Calculations on the protolytic elimination of HCl from NbCl5 + HI to form NbCl4I in the gas phase with ωB97X-D3(BJ) yield an entropy change from separated reactants to the transition state on the singlet potential energy surface at 298 K and 1 bar of -141.8 J/(mol K) and a zero-point energy of the singlet transition state relative to the separated reactants of -2.6 kJ/mol. With ωB97X-D3(BJ), we obtain for the reaction Zn(C2H5)2(g) + SiH4(g) → Zn(C2H5)(SiH3)(g) + C2H6(g) an entropy change from separated reactants to the transition state on the singlet potential energy surface at 298 K and 1 bar of -125.6 J/(mol K) and a zero-point energy of the singlet transition state relative to the separated reactants of -2.0 kJ/mol. With ωB97X-D3(BJ), we obtain for the gas-phase oxidative addition MoCp2 + NH3 → MoH(NH2)Cp2 an entropy change from separated reactants to the transition state on the singlet potential energy surface at 298 K and 1 bar of -175.4 J/(mol K) and a zero-point energy of the singlet transition state relative to the separated reactants of 3.4 kJ/mol. With ωB97X-D3(BJ), we obtain for the gas-phase ligand exchange Si(CH3)3(N(CH3)2) + BH3 → SiH(CH3)3 + BH2N(CH3)2 an entropy change from separated reactants to the transition state on the singlet potential energy surface at 298 K and 1 bar of -174.5 J/(mol K) and a zero-point energy of the singlet transition state relative to the separated reactants of 19.8 kJ/mol. Calculations on the gas-phase reaction WF6 + cyclo[OSiH2OSiH2OSiH2OSiH2] → W(OSiH2OSiH2OSiH2OSiH2F)F5 (second reactant: a molecular model of a siloxane ring of four Si; surface modeled: silica) with ωB97X-D3(BJ) yield an entropy change from separated reactants to the transition state on the singlet potential energy surface at 298 K and 1 bar of -192.5 J/(mol K) and a zero-point energy of the singlet transition state relative to the separated reactants of 7.2 kJ/mol. Calculations on the protolytic elimination of HF from MoOF4 + HCl to form MoOClF3 in the gas phase with ωB97X-D3(BJ) yield an entropy change from separated reactants to the transition state on the singlet potential energy surface at 298 K and 1 bar of -142.2 J/(mol K) and a zero-point energy of the singlet transition state relative to the separated reactants of 2.3 kJ/mol.